Computed values

| formula | method | remark | result |
|---|---|---|---|
| amorphous ZrO₂-Ta₂O₅-Sc₂O₃ (molar ratio 74.2:19.5:6.3) | r²SCAN | a learned potential made the glass | static dielectric constant 21.8 |
| amorphous In₂O₃-ZrO₂-WO₃ (molar ratio 37:35.6:27.4) | r2SCAN with HSE06's shift | a learned potential made the glass | calculated Tauc gap 3.87 eV; index of refraction at 633 nm 2.109 |
| amorphous TiO₂-Al₂O₃ (molar ratio 67.5:32.5) | r²SCAN | a learned potential made the glass | static dielectric constant 17.5 |
| amorphous La₂O₃-HfO₂ (molar ratio 47.1:52.9) | r2SCAN with HSE06's shift | a learned potential made the glass | calculated Tauc gap 5.24 eV; index of refraction at 633 nm 2.071 |
| amorphous HfO₂-SiO₂-La₂O₃ (molar ratio 56.5:34.8:8.7) | r²SCAN | a learned potential made the glass | static dielectric constant 13.8 |
| amorphous TiO₂-Nb₂O₅ (molar ratio 82.4:17.6) | r2SCAN+rVV10 | a learned potential made the glass | mass density ρ_m 4.046 g cm⁻³; Young's modulus 99.9 GPa; average cation coordination number 5.55; mean bond distance 1.943 Å; formation energy per atom -3.13 eV per atom |
| amorphous La₂O₃-Ta₂O₅-ZrO₂ (molar ratio 44.3:19.7:36.1) | r2SCAN+rVV10 | a learned potential made the glass | mass density ρ_m 6.598 g cm⁻³; Young's modulus 91.0 GPa; average cation coordination number 6.65; mean bond distance 2.322 Å; formation energy per atom -3.60 eV per atom |
| amorphous Ge₂₀In₂₀Te₆₀ | r2SCAN with HSE06's shift | a learned potential made the glass; this method failed a lab check: Tauc gap, between like materials | calculated Tauc gap 0.630 eV |